Computed values

* AgNaI6 (P-1, triclinic), (001) plane strained biaxially by +0.75%: LC-ωPBE (remark: doubtful: it relaxed to a cell whose proportions differ from the given one's by over 8%) atomic volume 48.7 Å³/atom